First-principles data

compound & symmetry & theory & remark & result \\
\hline
Ni6InSn & P-6m2 & MACE-MPA-0 (machine-learned potential) & - & G$_{Hill}$ 63.12 GPa; VRH-averaged elastic modulus E 167.1 GPa; C$_{11}$ 241.0 GPa; C$_{12}$ 121.0 GPa; C$_{13}$ 106.2 GPa; C$_{33}$ 273.8 GPa \\
RhCa$_2$N$_2$ & I4/mmm, no. 139 & SevenNet-0 (machine-learned potential) & - & G$_{Hill}$ 29.39 GPa; VRH-averaged elastic modulus E 75.66 GPa; C$_{11}$ 89.09 GPa; C$_{12}$ 29.74 GPa; C$_{13}$ 41.20 GPa; C$_{33}$ 152.4 GPa \\
ordered CsCaAs$_{0.25}$P$_{0.25}$Sb$_{0.5}$ & I4mm, no. 107 & PET-OMat-S (machine-learned potential) & - & G$_{Hill}$ 9.65 GPa; VRH-averaged elastic modulus E 24.28 GPa; ω$_{max}$(Γ) of the simulation cell 227.4 cm-1; E$_{mix}$ (ref. Cs$_2$Ca$_2$AsSb and Cs$_2$Ca$_2$PSb, both P4mm) -0.348 meV per atom; Poisson's ratio (Hill) 0.258; speed of sound (longitudinal, polycrystalline) 2.883 km s⁻¹ \\
Bi2SbTe4 & Imma & MACE-MPA-0 (machine-learned potential) & - & G$_{Hill}$ 17.03 GPa; VRH-averaged elastic modulus E 43.34 GPa; ω$_{max}$(Γ) of the simulation cell 130.4 cm-1; E$_{mix}$ (ref. Bi$_3$Te$_4$ and Sb$_3$Te$_4$, both Cmmm) -0.424 meV per atom; Poisson's ratio (Hill) 0.272; speed of sound (longitudinal, polycrystalline) 2.799 km s⁻¹ \\
ordered Cd$_{0.5}$Hg$_{0.5}$Se$_{0.25}$Te$_{0.5}$S$_{0.25}$ & Cm, no. 8 & Stillinger-Weber (force field) & - & G$_{Hill}$ 20.38 GPa; VRH-averaged elastic modulus E 53.52 GPa; ω$_{max}$(Γ) of the simulation cell 344.2 cm-1; E$_{mix}$ (ref. Cd$_2$Hg$_2$SeTe$_3$ and Cd$_2$Hg$_2$SeS$_3$, both P3m1) 9.895 meV per atom; Poisson's ratio (Hill) 0.313; speed of sound (longitudinal, polycrystalline) 3.299 km s⁻¹ \\
Mn$_2$CuGeO$_6$ & R3, no. 146 & PET-OMat-S (machine-learned potential) & - & G$_{Hill}$ 37.19 GPa; VRH-averaged elastic modulus E 102.7 GPa; C$_{11}$ 255.0 GPa; C$_{12}$ 133.2 GPa; C$_{13}$ 82.85 GPa; C$_{33}$ 208.8 GPa \\
PtNi$_2$CuTi$_8$ & I4/mmm, no. 139 & PET-OMat-S (machine-learned potential) & - & G$_{Hill}$ 51.76 GPa; VRH-averaged elastic modulus E 137.9 GPa; ω$_{max}$(Γ) of the simulation cell 310.4 cm-1; E$_{mix}$ (ref. Ti$_4$NiPt and Ti$_4$CuNi, both P4/mmm) -7.509 meV per atom; Poisson's ratio (Hill) 0.332; speed of sound (longitudinal, polycrystalline) 5.460 km s⁻¹ \\
Ir2P3N & P21 & SevenNet-l3i5 (machine-learned potential) & doubtful: it relaxed to a cell whose proportions differ from the given one's by over 8% & G$_{Hill}$ 56.64 GPa; VRH-averaged elastic modulus E 151.8 GPa; ω$_{max}$(Γ) of the simulation cell 841.0 cm-1; E$_{mix}$ (ref. IrN$_2$ and IrP$_2$, both P21/c) 126.5 meV per atom; Poisson's ratio (Hill) 0.340; speed of sound (longitudinal, polycrystalline) 4.989 km s⁻¹ \\